{"formula": "amorphous GaZnO_x (Ga/Zn = 1/5)", "case": "nearest metal to an H on metal at an O vacancy holding one H (charge +1)", "xc": "LAK ΔSCF on r2SCAN geometries", "remark": "not checked against measurements; a learned potential made the glass; without the cell's charged background, about 0.2 eV higher per unit of positive charge; some sites include a lasting rearrangement of the glass", "average Zn 2p chemical shift at 4 zinc sites from the mean zinc binding energy in the defect-free film [eV]": 0.33, "Zn 2p binding energy minus its mean value in the defect-free film (minimum over 4 Zn sites) [eV]": 0.02, "Zn 2p core-level binding energy shift relative to the Zn average in the defect-free film (maximum over 4 sites where the atom is Zn) [eV]": 0.67}
{"formula": "SiHI₂(a) → SiI₂(a) + H(a) on the Si-terminated (112) face of the tetragonal polymorph of WSi₂", "xc": "harmonic transition-state theory on optB88-vdW//rev-vdW-DF2", "remark": "the same calculation in rev-vdW-DF2 missed its lab check on barriers; a pose with a barely broken bond is lower; no saddle, as the path falls straight to the products", "log10 of the reverse rate coefficient in s⁻¹ per surface site at 300 °C, for unit coverages of the reacting species": 5.9}
{"formula": "surface reaction CH₃CH(CH)NC(CH₃)NCH(CH₃)CH₃(ads) + O(ads) → CH₃CH(CH)NC(CH₃)NCH(CH₂)CH₃(ads) + OH(ads) on Co(0001)", "xc": "harmonic transition-state theory on optB88-vdW//rev-vdW-DF2", "remark": "the same calculation in rev-vdW-DF2 missed its lab check on barriers", "log10 k_fwd (s⁻¹ per site, unit coverages) at 200 °C": -1.2, "log10 k_fwd (s⁻¹ per site, unit coverages) at 300 °C": 1.2, "log10 k_fwd (s⁻¹ per site, unit coverages) at 400 °C": 2.9, "log10 of the reverse rate coefficient in s⁻¹ per surface site at 300 °C, for unit coverages of the reacting species": 4.7}
{"formula": "reaction TaF₅(C₂H₄)(g) + e⁻ → TaF₄(C₂H₄)⁻(g) + F(g)", "xc": "B2GP-PLYP-D3(BJ)//ωB97X-D3(BJ)", "remark": "not checked against measurements", "0 K thermochemical limit for the reaction [eV]": 3.06}
{"formula": "OH on Cl-precovered Rh(111) (7.0 Cl/nm²)", "case": "lateral cell area: 1.01 nm²", "xc": "RPBE//rev-vdW-DF2", "remark": "the same calculation in rev-vdW-DF2 missed its lab check on clean surfaces", "formation energy ΔEf with respect to gaseous H₂O and H₂ [eV]": 1.13, "adsorption energy penalty vs. the clean surface (positive = weaker binding) [eV]": 0.60}
{"formula": "clean (111) facet of Ir", "case": "reaction BuSH → C4H9S* + H* (by C-H scission; BuSH = butanethiol), surface cell area 1.02 nm², p = 10 Pa", "xc": "transition-state theory on rev-vdW-DF2//r2SCAN+rVV10", "remark": "this method missed its lab check on sticking probabilities; with estimated vibrations", "log10[k(250 °C)/s⁻¹] for the adsorbed precursor state reacting": 6.7}
{"formula": "pseudomorphic Al film on Au(110)", "case": "2 ML", "xc": "r2SCAN+rVV10", "surface work function [eV]": 4.29, "minimum first-layer–substrate Au distance [Å]": 2.70, "net Bader charge per atom of the first layer [e]": 1.14, "absolute Hirshfeld spin moment per atom of the top layer [μ_B]": 0.00}
{"formula": "3C-SiC", "sg": "F-43m", "case": "Se on C's site", "xc": "DD-RSH-CAM", "remark": "this charge state isn't settled", "nearest-neighbour distance dNN of Se (neighbour: Si), charge +2 [Å]": 2.24, "displacement of Se from the lattice site in charge state +2 [Å]": 0.00, "nearest-neighbour distance dNN of Se (neighbour: Si), charge +1 [Å]": 2.25, "displacement of Se from the lattice site in charge state +1 [Å]": 0.01, "nearest-neighbour distance dNN of Se (neighbour: Si), charge 0 [Å]": 2.26, "displacement of Se from the lattice site in charge state 0 [Å]": 0.01}
{"formula": "amorphous In-Ga oxide (In:Ga = 1:1)", "case": "Ga atom (bonded to 4 O at 1.80 to 1.89 Å) (the higher in coupling of 2 such), defect-free, quenched sample 4", "xc": "r2SCAN", "remark": "such values missed their lab check; a learned potential made the glass", "⁷¹Ga C_Q [MHz]": -14.0, "electric field gradient asymmetry parameter": 0.39}
{"formula": "elementary step SiH₃Br* + * → SiH₂Br* + H* on Mo(111)", "xc": "r2SCAN+rVV10//rev-vdW-DF2", "remark": "not checked against measurements", "energy of reaction with all species adsorbed separately [eV]": -0.79}
{"formula": "bare NiAl (110) substrate", "case": "O atom (bonded to H and O, and to Al of the surface) of intact adsorbed H2O2, surface coverage 1.08 nm⁻²", "xc": "PBEsol ΔSCF on r2SCAN+rVV10 geometries", "remark": "its lab check passed, but had no case like this; at best metastable, as a reacted form is lower", "oxygen 1s electron binding energy below the Fermi level after calibration against a single experimental peak [eV]": 533.30}
{"formula": "gas-phase dissociation Si(allyl)H3⁺ → Si(allyl)H2⁺ + H", "xc": "ωB97M-V//ωB97X-D3(BJ)", "remark": "not checked against measurements", "0 K dissociation energy [eV]": 1.51}
{"formula": "zinc telluride (ZnTe)", "sg": "#216", "case": "tantalum dopant on a zinc site (TaZn)", "xc": "r2SCAN+rVV10", "nearest-neighbour distance dNN of Ta (neighbour: Te), charge +2 [Å]": 2.68, "displacement of Ta from the lattice site in charge state +2 [Å]": 0.07, "nearest-neighbour distance dNN of Ta (neighbour: Te), charge +1 [Å]": 2.73, "displacement of Ta from the lattice site in charge state +1 [Å]": 0.06, "nearest-neighbour distance dNN of Ta (neighbour: Te), charge 0 [Å]": 2.73, "displacement of Ta from the lattice site in charge state 0 [Å]": 0.15}
{"formula": "CaNi₂Si₂", "sg": "#139", "case": "monocrystalline with (111) top facet, current flow along [11̄0], zero surface specularity", "xc": "r2SCAN + a Boltzmann size-effect model", "remark": "not checked against measurements; its bulk resistivity comes from a calculation that missed its lab check", "electrical resistivity at T = 295 K for a square cross-section interconnect line with 5 nm width [μΩ·cm]": 27.4, "electrical resistivity at T = 295 K for a square cross-section interconnect line with 10 nm width [μΩ·cm]": 20.7, "electrical resistivity at T = 295 K for a square cross-section interconnect line with 20 nm width [μΩ·cm]": 17.1}
{"formula": "Al-doped rutile TiO₂ with 1 Al replacing Ti and 1 interstitial H per 8 formula units", "case": "most stable structure found, P1 symmetry, monodomain (110) film epitaxially constrained to RuO₂, axes referred to ideal rutile with a ≤ b, evaluated at fixed strain and 0 K", "xc": "r2SCAN+rVV10 with PBEsol's Born charges and ε∞", "remark": "this method missed its lab check; the cell is polar, so this may be a frozen ferroelectric's response; r2SCAN+rVV10 missed a lab check of how strain shifts anatase's soft mode; undoped rutile TiO2 comes out much too soft", "through-thickness polarization induced by a 1 MV/cm field (polarity with the stronger response) [μC/cm2]": 15.56, "ESD (1 MV/cm, field normal to film, softer sense) [J/cm³]": 5.70}
{"formula": "hydrolytic cleavage of the Si–N bond in water, aided by H₃PO₄, at a Si(NH₂)-NH vertex of the otherwise H-capped Si₄(NH)₆ cage used to model silicon nitride", "case": "plus 3 explicit H2O, etchant conc. 1 M, proceeding associatively", "xc": "B3LYP-D4/C-PCM", "remark": "this method missed its lab check; ωB97M-V's Si-N barriers are far below those from measured etch rates", "free-energy increase ΔG at 25 °C between the two states identified by ωB97M-V as setting the barrier [kJ/mol]": 19.2}
{"formula": "reaction Ti(CH3)* → Ti* + CH3* on Si-terminated C49-TiSi2(021) (axes a < c < b)", "xc": "harmonic transition-state theory on rev-vdW-DF2", "remark": "this method missed its lab check on barriers", "log10 of the forward rate constant in s⁻¹ at 200 °C": 1.2, "log10 of the forward rate constant in s⁻¹ at 300 °C": 3.2, "log10 of the forward rate constant in s⁻¹ at 400 °C": 4.6, "log10 of the reverse rate coefficient in s⁻¹ per surface site at 300 °C, for unit coverages of the reacting species": 0.7}
{"formula": "perovskite (SrTiO₃)_4 containing 1 substitutional Ba at Sr positions", "case": "(001) film clamped to the lattice of SrRuO3, space group Pm, pseudocubic axes a ≤ b", "xc": "PBEsol on r2SCAN+rVV10 geometries", "remark": "not checked against measurements; for one orientation of the dopants", "average Born effective charge of Ba along the a axis [e]": 2.75, "average Z*bb(Ba) [e]": 2.75, "average dynamical effective charge of barium in the c direction [e]": 2.76, "average Born effective charge of Sr along the a axis [e]": 2.56, "average Z*bb(Sr) [e]": 2.56, "average dynamical effective charge of strontium in the c direction [e]": 2.59}
{"formula": "bare Cu(111)", "case": "Br atom (bonded to Ti, and to Cu of the surface; one of 2 alike) of intact adsorbed TiBr4, coverage 1.14 per nm²", "xc": "PBEsol ΔSCF on r2SCAN+rVV10 geometries", "remark": "not checked against measurements", "ΔEB(Br 3d5/2) relative to Ti-bonded Br in TiBr₄ gas with the surface's pre-adsorption work function added [eV]": -2.22}
{"formula": "gas-phase ion-pair formation e⁻ + Ta(SiMe3)Cl4 → TaCl4⁻ + SiMe3⁺ + e⁻", "xc": "PBE0-D3(BJ)//ωB97X-D3(BJ)", "remark": "not checked against measurements; a ground state's spin is unsure", "0 K thermochemical limit for the reaction [eV]": 6.51}
{"formula": "free pair of neutral carbon and ruthenium atoms", "case": "for the lowest-energy unrestricted determinant found", "xc": "scalar-relativistic r2SCAN", "difference between the numbers of majority- and minority-spin electrons at 0.45 Å": 0.00, "difference between the numbers of majority- and minority-spin electrons at 0.5 Å": 0.00, "difference between the numbers of majority- and minority-spin electrons at 0.6 Å": 0.00, "difference between the numbers of majority- and minority-spin electrons at 0.7 Å": 2, "difference between the numbers of majority- and minority-spin electrons at 0.8 Å": 0.00, "difference between the numbers of majority- and minority-spin electrons at 0.9 Å": 0.00}
{"formula": "AlCl₃ on F-terminated wurtzite ZnO(101̄0), 11.9 F per nm²", "case": "molecularly adsorbed at 0.75 per nm²", "xc": "RPA@PBEsol//r2SCAN+rVV10", "remark": "not checked against measurements; counts from the monomer, though the vapour can be largely dimers; the surface is metastable, as it has a lower form; at best metastable, as a reacted form is lower in r2SCAN+rVV10; a bond of the surface opens", "adsorption energy, defined as E(adsorbate/surface) − E(surface) − E(free adsorbate) [eV]": -1.76}
{"formula": "vacuum-separated ZrO₂ (101) slab containing 8 cation planes and constructed from the tetragonal structure (space group P42/nmc)", "case": "3.6 × 3.6 × 5.2 Å cell setting, bare surfaces, lateral lattice parameters relaxed, areas from the unrelaxed slab", "xc": "r2SCAN+rVV10", "remark": "not checked against measurements", "lower principal in-plane strain from the bulk's lattice (positive if tensile) [%]": -2.35, "higher principal in-plane strain from the bulk's lattice (positive if tensile) [%]": -1.49, "energy gained by relaxing the in-plane lattice [meV per cation]": 16.7}
{"formula": "H-covered Ge(001)-2×1, with one B atom as the first atom's partner in its dimer", "case": "reaction H* + H* → H2(g) (recombinative desorption) at neighbouring atoms of two dimers in one row (Ge-H and Ge-H), no H on B, 2.56 nm² cell", "xc": "r2SCAN+rVV10", "remark": "this method missed its lab check on barriers", "reaction barrier [eV]": 1.60, "reverse reaction barrier relative to the adsorbed product state [eV]": 0.16}
{"formula": "Al₂O₃/Ru(101̄1) interface with hcp Ru and a thin melt-quenched Al₂O₃ layer", "case": "52 at./nm² overlayer, 2-sample average, termination with as-cut d12 = 0.34 Å, surface cell A = 105 Å²", "xc": "PBEsol + Boltzmann transport", "remark": "the same calculation in r2SCAN missed its lab check; a learned potential made the layer", "surface diffuseness 1 − p (0 = fully specular)": 0.778, "dρ/d(1/t) per surface in the thick-film limit, averaged over transport directions [μΩ cm nm]": 7.05, "one surface's contribution to (ρ − ρ0)d in a thick film with current along [12̄10] [μΩ cm nm]": 7.09, "one surface's contribution to (ρ − ρ0)d in a thick film with current along [101̄2̄] [μΩ cm nm]": 7.00}
{"formula": "cobalt disilicide (CoSi₂)", "sg": "#225", "case": "freestanding 0.75-nm-thick (110)-oriented thin film, thickness: 4 atomic layers, adsorbate: O (ordered, top side only), coverage: 5 atoms/nm²", "xc": "PBEsol on rescaled r2SCAN geometries", "remark": "not checked against measurements", "[E(slab + n O) − E(slab) − (n/2) E(O₂)]/n without ZPE [eV]": -3.70}
{"formula": "O vacancy with added N near the amorphous SiO₂/amorphous InGaZnO₄ interface", "case": "2.2 Å deep in a-InGaZnO₄, measured from interface 1", "xc": "r2SCAN", "remark": "one site in one model; shallow levels aren't counted; a nearby site is lower; a lower state of another sort isn't counted; includes a wider rearrangement of the stack", "lowest-formation-energy charge state with the Fermi level at the valence band edge of amorphous InGaZnO₄ [e]": 4, "charge state of lowest formation energy at the conduction band minimum of amorphous InGaZnO₄ [e]": -1}
{"formula": "amorphous indium gallium zinc oxide with an atomic ratio of In:Ga:Zn = 3:1:2", "case": "Ga atom (bonded to 4 O and 1 H; to 5 O without the defect; 2.00 Å from the defect) at an O vacancy holding two H (charge +2; as one H on metal and a hydroxyl; the missing O was bonded to 1 In, 1 Ga and 2 Zn; nearest metals Zn at 1.7 Å, Ga at 2.0 Å, Zn at 2.1 Å, In at 3.0 Å and Ga at 3.4 Å)", "xc": "LAK on r2SCAN geometries", "remark": "such values missed their lab check; a learned potential made the glass; includes a lasting rearrangement of the glass", "⁷¹Ga C_Q [MHz]": 21.7}
{"formula": "α-aluminium oxide", "case": "interstitial phosphorus atom (Pᵢ)", "xc": "r2SCAN", "nearest-neighbour distance dNN of P (neighbour: O), charge +5 [Å]": 1.62, "nearest-neighbour distance dNN of P (neighbour: O), charge +4 [Å]": 1.59, "nearest-neighbour distance dNN of P (neighbour: O), charge +3 [Å]": 1.59, "nearest-neighbour distance dNN of P (neighbour: O), charge +1 [Å]": 1.78, "nearest-neighbour distance dNN of P (neighbour: O), charge -1 [Å]": 1.63, "nearest-neighbour distance dNN of P (neighbour: Al), charge -3 [Å]": 2.12}
{"formula": "[GaCl₆]³⁻(aq)", "case": "octahedral, spin multiplicity 1", "xc": "ωB97M-V/SMD//B3LYP-D4 with no outer waters", "Wiberg index W_Ga–Cl": 0.55}
{"formula": "the Σ57 (871)[-111] symmetric tilt grain boundary in fcc Al", "xc": "PBEsol", "remark": "the same calculation in r2SCAN missed its lab check; may depend on the cell's size", "grain-boundary energy, γGB [J/m²]": 0.388}
{"formula": "niobium subnitride (Nb₂N)", "sg": "#162", "case": "hydrogen trapped by the nitrogen vacancy, lowest-energy N site, H coordinated by 6 Nb, vacancy formation energy included, H referenced to H₂ gas and N to the pure element", "xc": "r2SCAN", "remark": "not checked against measurements", "energy of solution ΔE_sol (ZPE not included) [eV]": 3.01, "ZPE-corrected solution energy [eV]": 3.03}